Computed values

orthorhombic Ta$_{3}$NbW$_{2}$Mo$_{2}$ (Pmm2, orthorhombic) / PET-OMat-S (machine-learned potential) / cell volume per atom: 17 Å³/atom
monoclinic Sc$_{2}$In$_{2}$YN$_{5}$ (C2/m, monoclinic) / DFT-PBEsol / transverse elastic wave velocity in the polycrystal: 4.115 km/s / Debye temperature Θ$_{D}$ from the average sound velocity: 588.8 K
trigonal BaMnZnF$_{6}$ (P312, trigonal) / PBEsol+U / net magnetic moment μ: 0.6 μ_B/atom
rhombohedral MgCaO$_{2}$ (R-3m, rhombohedral), (0001) plane strained biaxially by -0.8% / r2SCAN+D3(BJ) / low-frequency dielectric constant: 12
rhombohedral In$_{4}$PBiSb$_{2}$ (R3m, rhombohedral) / rSCAN (remark: doubtful: it includes the strain energy of another functional's geometry) / E$_{f}$: -0.2 eV/atom
trigonal In$_{4}$N$_{2}$PSb (P3m1, trigonal), (0001) plane strained biaxially by -2% / HSEsol / average of the two in-plane principal stresses (tension taken as positive): -2.802 GPa
osbornite (TiN), (111)-plane biaxial strain: +2%, cell clamped out of plane / PET-MAD-S 1.6 (machine-learned potential) / lowest Γ-point phonon frequency excluding acoustic modes (imaginary reported as negative): 494.9 1/cm
orthorhombic In$_{3}$Ga$_{2}$AlSb$_{6}$ (C222, orthorhombic) / GW (G0W0 from r2SCAN) / calculated band gap: 0.6 eV